When ZnCdS2 in P-4m2 (+0.8% (110) biaxial strain) is calculated with PBEsol, the ε_⊥ (normal to the (110) plane) is -1.109 %.